We ran DFT (PBE) on V_Si^{0} in C40 chromium disilicide (P6222, #180) (27-atom supercell) and found that its mean radial displacement of the defect's first coordination shell (positive outward) is -0.045 angstrom and its displacement d_max of the most displaced host atom is 0.201 angstrom. We ran DFT (PBE) on a neutral C vacancy in K2PdC2 (P-3m1) (30-atom cell) and found that its mean radial displacement of the defect's first coordination shell (positive outward) is -0.300 angstrom and its displacement d_max of the most displaced host atom is 0.300 angstrom. We ran DFT (PBE) on V_Ti^{0} in ordered Zr0.75Ti0.25N (P4/mmm, #123) (biaxially strained by +0.75% in the (001) plane, cell of 32 atoms) and found that its mean radial displacement of the defect's first coordination shell (positive outward) is 0.126 angstrom and its displacement d_max of the most displaced host atom is 0.132 angstrom. We ran DFT (PBEsol) on Pb_Ge^{0} (next to 4 Si) in PbSi4Ge5 (I-4, #82) (30-atom supercell) and found that its mean radial displacement of the defect's first coordination shell (positive outward) is 0.183 angstrom and its displacement d_max of the most displaced host atom is 0.184 angstrom. We ran DFT (r2SCAN) on V_N^{0} (next to 1 Ge and 2 Si) in ordered Ge1.5Si1.5N4 (P31c, #159) (28-atom supercell) and found that its mean radial displacement of the defect's first coordination shell (positive outward) is -0.058 angstrom and its displacement d_max of the most displaced host atom is 0.222 angstrom. We ran DFT (PBE) on a neutral Zn vacancy (site 2 of 2) in MgZn2O3 (P3m1) (under +0.75% of biaxial strain in the (0001) plane ({111} on the underlying cubic axes), 24-atom cell) and found that its mean radial displacement of the defect's first coordination shell (positive outward) is 0.204 angstrom and its displacement d_max of the most displaced host atom is 0.224 angstrom. When V_O^{0} (next to 3 Rh and 1 Zn) in ordered Mg0.5Zn0.5Rh2O4 (F-43m, #216) (28-atom supercell) is calculated with DFT (PBEsol), the mean radial displacement of the defect's first coordination shell (positive outward) is -0.186 angstrom and the displacement d_max of the most displaced host atom is 0.428 angstrom. We ran DFT (PBEsol) on V_Sn^{0} in ordered Sn0.5Ge0.5S0.5Se0.5 (R3m, #160) (28-atom supercell) and found that its mean radial displacement of the defect's first coordination shell (positive outward) is 0.066 angstrom and its displacement d_max of the most displaced host atom is 0.161 angstrom. We ran DFT (PBEsol) on a neutral Cu vacancy (6-fold site) in Mg3PdCu8 (P-4m2) (24-atom cell) (remark: doubtful: the result may have an error that comes from the set-up or the analysis) and found that its mean radial displacement of the defect's first coordination shell (positive outward) is -0.058 angstrom. We ran DFT (PBEsol) on V_S^{0} in chalcopyrite silver indium sulfide (I-42d, #122) (32-atom supercell) and found that its mean radial displacement of the defect's first coordination shell (positive outward) is 0.130 angstrom and its displacement d_max of the most displaced host atom is 0.745 angstrom. We ran DFT (PBE) on Cu_P^{0} in enargite-type copper thiophosphate (32-atom supercell) and found that its mean radial displacement of the defect's first coordination shell (positive outward) is 0.123 angstrom and its displacement d_max of the most displaced host atom is 0.132 angstrom. We ran DFT (r2SCAN) on a neutral Te vacancy (site 4 of 4) in PbCd2SeTe2 (Cm) (36-atom cell) and found that its mean radial displacement of the defect's first coordination shell (positive outward) is -0.687 angstrom and its displacement d_max of the most displaced host atom is 0.972 angstrom. When a neutral La vacancy in MgLa2Ni2 (P4/mbm) (30-atom cell) is calculated with DFT (PBEsol), the mean radial displacement of the defect's first coordination shell (positive outward) is 0.057 angstrom and the displacement d_max of the most displaced host atom is 0.210 angstrom. When a neutral Mo-on-Te antisite (next to 3 Mo) in TaMoTe4 (P-6m2) (24-atom cell) is calculated with rev-vdW-DF2, the mean radial displacement of the defect's first coordination shell (positive outward) is -0.165 angstrom and the displacement d_max of the most displaced host atom is 0.171 angstrom. When Fe_P^{0} (site 2 of 2) in SrFe2P4O14 (P-1, #2) (42-atom supercell) is calculated with DFT (PBE) (remark: not the ground state), the mean radial displacement of the defect's first coordination shell (positive outward) is 0.144 angstrom and the displacement d_max of the most displaced host atom is 0.505 angstrom. We ran DFT (r2SCAN) on Hg_S^{0} (5-fold site) in Ba2CuHgS4 (P4/mmm, #123) (32-atom supercell) and found that its mean radial displacement of the defect's first coordination shell (positive outward) is -0.034 angstrom and its displacement d_max of the most displaced host atom is 1.610 angstrom. When V_Se^{0} in NiTeSe (P3m1, #156) (27-atom supercell) is calculated with r2SCAN+D3(BJ), the mean radial displacement of the defect's first coordination shell (positive outward) is 0.180 angstrom and the displacement d_max of the most displaced host atom is 0.237 angstrom. When Mg_Zn^{0} in ordered Mg0.6Zn0.4O (C2/m, #12) (30-atom supercell) is calculated with DFT (PBEsol), the mean radial displacement of the defect's first coordination shell (positive outward) is -0.024 angstrom and the displacement d_max of the most displaced host atom is 0.031 angstrom. We ran DFT (PBEsol) on V_In^{0} in Na3AgIn2 (Fd-3m, #227) (24-atom supercell) and found that its mean radial displacement of the defect's first coordination shell (positive outward) is -0.029 angstrom and its displacement d_max of the most displaced host atom is 0.130 angstrom. We ran DFT (PBE) on V_Al^{0} in LaAl2Pb2 (P-3m1, #164) (30-atom supercell) and found that its mean radial displacement of the defect's first coordination shell (positive outward) is -0.015 angstrom and its displacement d_max of the most displaced host atom is 0.418 angstrom. We ran PBE+D3(BJ) on V_W^{0} (next to 6 Se) in ordered WS0.5Se1.5 (P3m1, #156) (24-atom supercell) and found that its mean radial displacement of the defect's first coordination shell (positive outward) is -0.057 angstrom and its displacement d_max of the most displaced host atom is 0.063 angstrom. When V_Si^{0} (next to 4 C) in ordered SnSi1.5Ge0.5C2 (P3m1, #156) (40-atom supercell) is calculated with DFT (PBE), the mean radial displacement of the defect's first coordination shell (positive outward) is 0.270 angstrom and the displacement d_max of the most displaced host atom is 0.339 angstrom. When As_Fe^{0} in As2FeAlO6 (R3m, #160) (40-atom supercell) is calculated with DFT (PBEsol), the mean radial displacement of the defect's first coordination shell (positive outward) is 0.043 angstrom and the displacement d_max of the most displaced host atom is 0.099 angstrom. When a neutral N-on-C antisite in Ti2CN (Pmmn) (32-atom cell) is calculated with DFT (PBEsol), the mean radial displacement of the defect's first coordination shell (positive outward) is 0.009 angstrom and the displacement d_max of the most displaced host atom is 0.018 angstrom. When V_O^{0} (site 1 of 2) in trirutile magnesium tantalate (36-atom supercell) is calculated with DFT (PBEsol), the mean radial displacement of the defect's first coordination shell (positive outward) is -0.040 angstrom and the displacement d_max of the most displaced host atom is 0.195 angstrom. We ran DFT (PBE) on a neutral Ba vacancy in BaSnO3 (Cmmm) (under -1.2% of biaxial strain in the (110) plane, 30-atom cell) and found that its mean radial displacement of the defect's first coordination shell (positive outward) is 0.108 angstrom and its displacement d_max of the most displaced host atom is 0.132 angstrom. When V_O^{0} in tetragonal germanium dioxide (24-atom supercell) is calculated with DFT (PBE), the mean radial displacement of the defect's first coordination shell (positive outward) is -0.035 angstrom and the displacement d_max of the most displaced host atom is 0.104 angstrom. We ran DFT (PBEsol) on V_O^{0} (site 5 of 5) in K2SbNbO6 (Pm, #6) (30-atom supercell) and found that its mean radial displacement of the defect's first coordination shell (positive outward) is 0.046 angstrom and its displacement d_max of the most displaced host atom is 0.229 angstrom. When a neutral Mn vacancy in MnP (Pnma) (32-atom cell) is calculated with DFT (PBEsol), the mean radial displacement of the defect's first coordination shell (positive outward) is -0.061 angstrom and the displacement d_max of the most displaced host atom is 0.121 angstrom. We ran DFT (PBE) on V_Mo^{0} in W2MoSi6 (C222, #21) (36-atom supercell) and found that its mean radial displacement of the defect's first coordination shell (positive outward) is -0.076 angstrom and its displacement d_max of the most displaced host atom is 0.119 angstrom. We ran DFT (PBE) on Li_Ta^{0} in ferroelectric lithium tantalate (40-atom supercell) and found that its mean radial displacement of the defect's first coordination shell (positive outward) is 0.117 angstrom and its displacement d_max of the most displaced host atom is 0.284 angstrom. When V_S^{0} in ordered ZnS0.5Te0.5 (P-4m2, #115) (32-atom supercell) is calculated with DFT (PBE), the mean radial displacement of the defect's first coordination shell (positive outward) is 0.114 angstrom and the displacement d_max of the most displaced host atom is 0.746 angstrom.